First-principles data

Q: What does HISS give for Zn substituting for Si in Hf3Si2 (P4/mbm) (1 in 12)?
A: The density of states within about 0.4 eV of the Fermi energy is 0.493 states/eV per atom.

Task: estimate the hybrid DFT (HSE06) result for the (10-10) surface of Cd2ZnS3 (P63mc) (6.9 Å film).
Answer: theoretical band gap E_g 2.74 eV

Q: What does hybrid DFT (HSE06) give for a trigonal Ca3STe2(11-20) slab (P-3m1, #164) (8.6 Å thick film)?
A: The theoretical minimum vertical band gap is 2.730 eV.

Task: estimate the DFT (PBEsol) result for a rhombohedral ZnNiY2O6(11-20) slab (R-3, #148) (10.9 Å thick film).
Answer: surface energy σ 1.22 J/m2

Q: What does DFT (r2SCAN) give for a P_O center (2-fold site) in α-vanadium pentoxide (10% P doping) (remark: doubtful: two programs disagree under PBEsol)?
A: The unit-cell parameter c is 4.099 Å.

Task: estimate the r²SCAN+SOC result for a Nb_i^{×} center in tetragonal AlNb2Zr (P4/mmm, #123) (relative to the pure elements, supercell of 32 atoms) (remark: doubtful: it includes the strain energy of another functional's geometry).
Answer: formation energy E_f 2.03 eV

Task: estimate the DFT (PBEsol) result for a beta-nickel(II) sulfide(11-20) slab (18.8 Å thick film).
Answer: surface energy σ 0.80 J/m2

Task: estimate the r²SCAN+SOC result for a H_i^{×} center in orthorhombic InAg3Mg2 (Cmmm, #65) (relative to the pure elements, supercell of 36 atoms) (remark: doubtful: it includes the strain energy of another functional's geometry).
Answer: formation energy E_f 0.58 eV

Task: estimate the DFT (r2SCAN) result for S substituting for N (site 4 of 6) in TiVW4N6 (Pm) (1 in 12).
Answer: length of lattice vector a 5.761 Å, lattice parameter b 2.840 Å, unit-cell parameter c 7.610 Å, doped-site bond distance d_avg, averaged over the 6 nearest neighbours 2.288 Å and volume change per atom 3.890 %

Q: What does DFT (LDA) give for Ti substituting for Ge in β-Ge3N4 (P63/m) (1 in 12)?
A: The theoretical largest eigenvalue gap in the neighborhood of the Fermi level is 2.303 eV and the theoretical HOMO-LUMO energy gap ΔE_HL is 2.303 eV.

Task: estimate the DFT (PBEsol) result for tetragonal TaZr2Ge2 (P4/mbm, #127).
Answer: density of states within about 0.2 eV of the Fermi energy 0.435 states/eV per atom

Task: estimate the optB86b-vdW result for the (111) surface of α′-Ag3In (Pm-3m) (9.6 Å film) (remark: doubtful: the k-mesh, or the interpolation on it, may be too coarse).
Answer: density of states within about 0.2 eV of the Fermi energy 0.410 states/eV per atom

Task: estimate the DFT (PBEsol) result for a monoclinic Al2Ge2O7(010) slab (P2_1/c, #14) (14.4 Å thick film).
Answer: conduction band minimum below the vacuum level 4.77 eV

Q: What does r²SCAN+SOC give for an Al_Zn center in cubic ZnIr2Hf (Fm-3m, #225) (substitution level 1/8) (remark: doubtful)?
A: The density of states within about 0.4 eV of the Fermi energy is 0.365 states/eV per atom.

Task: estimate the DFT (r2SCAN) result for a tetragonal PbAu2Y2(100) slab (P4_2/mnm, #136) (4.0 Å thick film).
Answer: mean distance to the closest neighbouring atom 2.978 Å, geometric slab thickness excluding atomic radii 2.990 Å and min. internuclear distance 2.952 Å

Task: estimate the HISS result for a (001)-oriented slab of CrHfP (thickness ~8 Å, Zr replacing the outermost Hf atoms).
Answer: vacuum work function 3.64 eV

Q: What does hybrid DFT (HSE06) give for Au8Cu3 (C2/m)?
A: The density of states within about 0.4 eV of the Fermi energy is 0.239 states/eV per atom.

Task: estimate the DD-RSH-CAM result for a Ga_Si center in andalusite (Al2SiO5) (substitution level 1/4).
Answer: theoretical HOMO-LUMO energy gap ΔE_HL 6.136 eV, net spin magnetisation per cell 1 μB and highest spin magnetic moment among all atomic sites 0.724 μB

Task: estimate the DFT (PBEsol) result for a Na_Mg center in cubic TiMg6O8 (Fm-3m, #225) (substitution level 1/24).
Answer: substitution energy E_sub 4.32 eV

Q: What does DFT (r2SCAN) give for a Hf_V center in orthorhombic NbVO4 (Pmma, #51) (substitution level 1/4)?
A: The length of lattice vector a is 3.955 Å, the lattice parameter b is 6.274 Å, the unit-cell parameter c is 8.918 Å, the doped-site bond distance d_avg, averaged over the 5 nearest neighbours is 2.008 Å and the volume change per atom is 3.070 %.

Q: What does DFT (PBEsol) give for a neutral Zn-on-Ga antisite (4-fold site) in Sr2ZnGa2 (C2/m) (30-atom cell, from the pure elements)?
A: The formation energy E_f is 0.47 eV.

Task: estimate the HSEsol result for a Te_S center (site 1 of 3) in a sheet of Pt2S3Se (5.56% Te doping) (remark: doubtful).
Answer: conduction band minimum below the vacuum level 4.17 eV

Task: estimate the DFT (r2SCAN) result for monoclinic IrCs4O4 (C2/m, #12).
Answer: min. internuclear distance 1.928 Å

Task: estimate the DFT (r2SCAN) result for a Zn_Mg^{×} center in trigonal Ga2ZnRh2Mg (P-3m1, #164) (36-atom simulation cell).
Answer: average outward relaxation of the first-neighbor shell around the defect -0.021 Å and largest host-atom relaxation distance 0.052 Å

Task: estimate the PBEsol+D3(BJ) result for a rhombohedral RbCsHCl(11-20) slab (R3m, #160) (6.8 Å thick film).
Answer: ionization potential (IP) 3.29 eV

Task: estimate the DFT (PBEsol) result for cubic AuFe4V (F-43m, #216) (remark: doubtful).
Answer: length of lattice vector a 6.624 Å

Task: estimate the DFT (LDA) result for hexagonal RuZr6Se2 (P-62m, #189).
Answer: volume per atom 19.0 Å^3/atom

Q: What does r²SCAN+D3(BJ) give for a Sb_Se center (site 1 of 9) in trigonal Zr2Hf3SSe9 (P3m1, #156) (substitution level 1/36)?
A: The length of lattice vector a is 3.752 Å, the unit-cell parameter c is 30.99 Å, the doped-site bond distance d_avg, averaged over the 3 nearest neighbours is 2.937 Å and the volume change per atom is 0.418 %.

Task: estimate the hybrid DFT (HSE06) result for an Au_Ir center in tetragonal InIr2Sc (P4/mmm, #123) (substitution level 1/16).
Answer: substitution energy E_sub 0.92 eV

Task: estimate the hybrid DFT (HSE06) result for Mg3HgSe4 (Cm).
Answer: length of lattice vector a 7.374 Å, lattice parameter b 4.259 Å, unit-cell parameter c 14.05 Å, mass per unit volume 4.506 g/cm3, mean distance to the closest neighbouring atom 2.590 Å and average distance d_avg from Mg to the 4 nearest atoms 2.587 Å

Task: estimate the DFT (r2SCAN) result for P substituting for O (next to 1 Ni and 2 W) in NiWO4 (P2/c) (1 in 16) (remark: not the ground state).
Answer: net spin magnetisation per cell 7 μB and highest spin magnetic moment among all atomic sites 1.588 μB

Q: What does MACE-MPA-0+D3(BJ) (machine-learned potential) give for tetragonal HgCd2MgTe4 (I-4, #82)?
A: The elastic constant C44 is 17.85 GPa, the VRH Poisson's ratio is 0.365, the longitudinal sound velocity v_l (polycrystalline) is 3.079 km s⁻¹, the transverse elastic wave velocity in the polycrystal is 1.420 km s⁻¹ and the θ_D^el is 146.0 K.